{"compound": "Ge dangling bond back-bonded to three Ge atoms, plus added NH2, near the GeO2/Ge(001) interface", "system": "1.4 Å into the Ge from interface 2", "method": "HISS", "remark": "one site in one model; the site was built around H, so may be tight; a lower structure may be missing; the passivant also bonds to other atoms; its depth differs with its charge; not checked against measurements", "BE relative to a free NH2 radical (positive = bound), charge state 0 initial and final [eV]": 2.89, "binding energy (positive if bound) relative to a free NH2 radical, Fermi level at the VBM of Ge [eV]": 2.89, "NH2 binding energy vs. the free radical, positive when bound, EF at Ge mid-gap [eV]": 2.78, "binding energy (positive if bound) relative to a free NH2 radical, Fermi level at the CBM of Ge [eV]": 2.32}
{"compound": "Si dangling bond (backed by two O and one Si) with added NH2 near the interface of SiO2 on Si(001) (model 2)", "system": "0.9 Å into the amorphous SiO2 from interface 1", "method": "DFT-HSE06", "remark": "one site in one model; the defect moves or rebonds away from this site; the site was built around H, so may be tight; a lower structure may be missing; its depth differs with its charge; not checked against measurements", "binding energy (positive if bound) relative to a free NH2 radical, Fermi level at the VBM of Si [eV]": 2.57, "NH2 binding energy vs. the free radical, positive when bound, EF at Si mid-gap [eV]": 3.13, "binding energy (positive if bound) relative to a free NH2 radical, Fermi level at the CBM of Si [eV]": 3.70}
{"compound": "Si dangling bond (backed by two C and one N) with added NH2 near the interface of nitrided SiO2 on 4H-SiC(11-20)", "system": "0.7 Å into the 4H-SiC from interface 2", "method": "DFT-r2SCAN", "remark": "one site in one model; the site was built around H, so may be tight; a lower structure may be missing; its depth differs with its charge; not checked against measurements", "BE relative to a free NH2 radical (positive = bound), charge state 0 initial and final [eV]": 4.28, "binding energy (positive if bound) relative to a free NH2 radical (Fermi level at the VBM of 4H-SiC) [eV]": 3.35, "binding energy (positive if bound) relative to a free NH2 radical (Fermi level at mid-gap of 4H-SiC) [eV]": 4.28, "binding energy (positive if bound) relative to a free NH2 radical (Fermi level at the CBM of 4H-SiC) [eV]": 4.05}